Simulation summary

A Pd-for-Mn substitution in Mn1 Pt1 in P4/mmm, No. 123 (site fraction 1/16) was studied in r²SCAN (remark: not the ground state), where its density of states within about 0.4 eV of the Fermi level equals 0.318 states/eV per atom, its spin polarisation near the Fermi level equals -10.78 %, its net spin moment of the cell equals 68.88 μB and its largest spin moment on one atom equals 4.209 μB.
A sheet of PbAt2 in R-3m (2 layers) was studied in r²SCAN+rVV10, where its hole mass (harmonic mean over directions) equals 1.101 m_e.
HfIrGe in Pnma was studied in HSE, where its density of states within about 0.4 eV of the Fermi level equals 0.429 states/eV per atom.
Within r²SCAN, a Se-for-C substitution in C1 N1 Ti3 Zn1 in P-3m1, No. 164 (site fraction 1/8) is found to have a density of states within about 0.4 eV of the Fermi level of 0.429 states/eV per atom.
Au1 In3 Sr2 in Cm, No. 8 was studied in r²SCAN, where its formation energy equals -0.66 eV/atom.
A Ge-for-Ga substitution in Ga2 O8 Sb1 Ta1 in Cmmm, No. 65 (site fraction 1/8) was studied in r²SCAN (remark: doubtful: the moment doesn't fit the electron count, so bands are partly filled on this k-mesh), where its net spin moment of the cell equals 0.554 μB and its largest spin moment on one atom equals 0.077 μB.
Al substituting for Cu in Ba2CuO3 in Immm (1 in 5) was studied in r²SCAN+D4 (remark: doubtful: the average over energy may be far from the value at the Fermi level itself, and can even change the other way), where its density of states within about 0.4 eV of the Fermi level equals 0.111 states/eV per atom.
Within r²SCAN, chalcopyrite CuBSe2 in I-42d, No. 122 is found to have a volume of 16.9 Å³/atom.